{"compound": "amorphous SiO2 surface with an OH density of 4.1 nm⁻²", "system": "RuO4 adsorbed on a full inhibitor layer of acetic acid (bound by AcOH + OH* → C2H3O2* + H2O; 3.4 per nm²), less one molecule per cell,, in-plane cell area 1.45 nm², pressure of the gas 10 Pa", "method": "transition-state theory on HSE06-D3(BJ)//r²SCAN+rVV10", "remark": "not checked against measurements; one patch of a glass that a learned potential made; the slab has a lower form; with estimated vibrations", "log10 θeq of the intact molecule at 250 °C, neglecting reactions": -7.0}
{"compound": "β-Si3N4(0001) with 6.0 OH and 6.0 NH per nm², carrying the product of O-H* + MoF6 → O-MoF5* + HF", "system": "H2 adsorbed, 1.50 nm² cell, gas at 10 Pa", "method": "transition-state theory on rev-vdW-DF2//r²SCAN+rVV10", "remark": "not checked against measurements; the slab has a lower form", "log10 θeq of the intact molecule at 250 °C, neglecting reactions": -7.9}
{"compound": "bare Ru(0001)", "system": "(cyclopentadienyl)tris(dimethylamido)hafnium adsorbed on a full inhibitor layer of 1-hexyne (bound by BuCCH → C6H9* + ½ H2; 6.3 per nm²), less one molecule per cell,, 1.57 nm² cell, gas at 10 Pa", "method": "transition-state theory on optB88-vdW//r²SCAN+rVV10", "remark": "not checked against measurements; with estimated vibrations", "log10 θeq of the intact molecule at 250 °C, neglecting reactions": -8.6}
{"compound": "H-terminated Si(100)-(2×1), one H per surface dimer atom", "system": "TiI4 adsorbed, in-plane cell area 1.18 nm², pressure of the gas 10 Pa", "method": "transition-state theory on HSE06-D3(BJ)//r²SCAN+rVV10", "remark": "not checked against measurements", "log10 θeq of the intact molecule at 250 °C, neglecting reactions": -6.6}
{"compound": "amorphous Al2O3 with 7.2 OH per nm²", "system": "MoO2Cl2 adsorbed on a full inhibitor layer of trichloro(propyl)silane (bound by Si(nPr)Cl3 + H* → SiC3H7Cl2* + HCl; 2.7 per nm²), less one molecule per cell,, 1.11 nm² cell, gas at 10 Pa", "method": "transition-state theory on ωB97M-V//r²SCAN+rVV10", "remark": "not checked against measurements; one patch of a glass that a learned potential made; the slab has a lower form; with estimated vibrations", "log10 θeq of the intact molecule at 400 °C, neglecting reactions": -5.7}
{"compound": "clean Mo(110) surface", "system": "Mo(CO)6 adsorbed on a full inhibitor layer of pivalic acid (bound by tBuCOOH → C5H9O* + O* + ½ H2; 2.6 per nm²), in-plane cell area 1.54 nm², pressure of the gas 10 Pa", "method": "transition-state theory on rev-vdW-DF2//r²SCAN+rVV10", "remark": "not checked against measurements; with estimated vibrations", "log10 θeq of the intact molecule at 250 °C, neglecting reactions": -10.3}
{"compound": "clean W(110) surface", "system": "butanal adsorbed, in-plane cell area 1.13 nm², pressure of the gas 10 Pa", "method": "transition-state theory on r²SCAN+rVV10", "log10 θeq of the intact molecule at 250 °C, neglecting reactions": 0.0}
{"compound": "bare TiN(100)", "system": "HfCl4 adsorbed, 1.16 nm² cell, gas at 10 Pa", "method": "transition-state theory on rev-vdW-DF2//r²SCAN+rVV10", "remark": "not checked against measurements", "log10 θeq of the intact molecule at 250 °C, neglecting reactions": 0.0}
{"compound": "clean Cu(111) surface", "system": "Hf(NO3)4 adsorbed on a full inhibitor layer of butanethiol (bound by BuSH → C4H9S* + ½ H2; 6.1 per nm²), in-plane cell area 1.48 nm², pressure of the gas 10 Pa", "method": "transition-state theory on rev-vdW-DF2//r²SCAN+rVV10", "remark": "not checked against measurements; with estimated vibrations", "log10 θeq of the intact molecule at 250 °C, neglecting reactions": -8.2}
{"compound": "Cu2O(100) with 5.6 bridging OH per nm² (a model of copper's native oxide)", "system": "tricarbonyl(trimethylenemethane)ruthenium adsorbed on a full inhibitor layer of (dimethylamino)trimethylsilane (bound by SiMe3(NMe2) + H* → SiC3H9* + C2H7N; 2.8 per nm²), less one molecule per cell,, 1.43 nm² cell, gas at 10 Pa", "method": "transition-state theory on r²SCAN+rVV10", "remark": "not checked against measurements; with estimated vibrations", "log10 θeq of the intact molecule at 250 °C, neglecting reactions": -7.1}
{"compound": "bare C54 TiSi2(001) surface", "system": "MoF6 adsorbed, in-plane cell area 1.57 nm², pressure of the gas 10 Pa", "method": "transition-state theory on optB88-vdW//r²SCAN+rVV10", "remark": "not checked against measurements; a lower, reacted state exists; includes a rearrangement of the surface; the adsorbed molecule has a nearly broken bond; the slab has a lower form", "log10 θeq of the intact molecule at 250 °C, neglecting reactions": 0.0}
{"compound": "amorphous TiO2 surface with an OH density of 4.1 nm⁻²", "system": "MoO2Cl2 adsorbed on a full inhibitor layer of butylphosphonic acid (bound by BuPO3H2 + OH* → PC4H10O3* + H2O; 3.4 per nm²), in-plane cell area 1.46 nm², pressure of the gas 10 Pa", "method": "transition-state theory on optB88-vdW//r²SCAN+rVV10", "remark": "not checked against measurements; one patch of a glass that a learned potential made; with estimated vibrations", "log10 θeq of the intact molecule at 400 °C, neglecting reactions": -8.6}